DFT results

BLYP predicts that KNbO3 (Pm-3m) (remark: doubtful) has a hole effective mass (harmonic mean over directions) of 1.536 mₑ.
rev-vdW-DF2 predicts that Pb2InTaO6 (Pmm2) (remark: doubtful) has a hole effective mass (harmonic mean over directions) of 0.729 mₑ.
DFT (PBE) predicts that Mn2SO4 (P2/c) has a hole effective mass (harmonic mean over directions) of 0.570 mₑ and a largest on-site spin moment of 4.043 μB.
DFT (PBE) gives NaBiO2 (R-3m) a hole effective mass (harmonic mean over directions) of 2.570 mₑ.
DFT (PBEsol) gives Cs4SeS4 (P-43m) (remark: doubtful) a hole effective mass (harmonic mean over directions) of 6.905 mₑ.
DFT-LDA gives Ga2SeS (P-6m2) (-3.6% biaxial strain in the (0001) plane) a hole effective mass (harmonic mean over directions) of 0.343 mₑ, an E(ε) − E(0) of 27.36 meV/atom and a half-trace of the in-plane stress tensor (compression negative) of -5.626 GPa.
PBE+D3(BJ) predicts that CdPTe3 (C2/m) (+1.2% biaxial strain in the (001) plane) (remark: doubtful) has a hole effective mass (harmonic mean over directions) of 0.421 mₑ.
PBE+D3(BJ) gives WMoS4 (Cm) (-3.6% biaxial strain in the (100) plane, other dimensions held) a hole effective mass (harmonic mean over directions) of 0.808 mₑ, an E(ε) − E(0) of 46.14 meV/atom and a half-trace of the in-plane stress tensor (compression negative) of -12.57 GPa.